InGaZnO4 [P2/m, #10], N replacing O adjacent to the In vacancy, Ga and Zn ordered in rows, charge -1, spin 1/2, on the In site with 6 O at a mean 2.19 Å and the O site with 1 Ga and 3 In at a mean 2.15 Å, about C1 symmetry, nucleus: Zn with 4 O at 1.93 to 2.10 Å, 2.92 Å from the atom with the most spin
functional: HSE06 hybrid DFT
remark: this charge is never the stable one
CQ(⁶⁷Zn): 21.0 MHz
quadrupolar asymmetry parameter ηQ: 0.30
net unpaired spin inside the atomic Voronoi polyhedron: 0.001 electrons
atomic d spin population ρd (PAW sphere): 0.001 electrons

wurtzite ZnO [P63mc], Ag on Zn's site next to N on O's site, charge 0, spin 1, about C1 symmetry, nucleus: Zn with 3 O at 1.95 Å and 1 N at 2.08 Å, 2.08 Å from the atom with the most spin
functional: HSE06 hybrid DFT
remark: the ground state is unsure
CQ(⁶⁷Zn): 25.5 MHz
quadrupolar asymmetry parameter ηQ: 0.15
net unpaired spin inside the atomic Voronoi polyhedron: 0.055 electrons
s-orbital spin population in the atom's PAW sphere: -0.003 electrons
p-orbital spin population in the atom's PAW sphere: 0.022 electrons
atomic d spin population ρd (PAW sphere): 0.036 electrons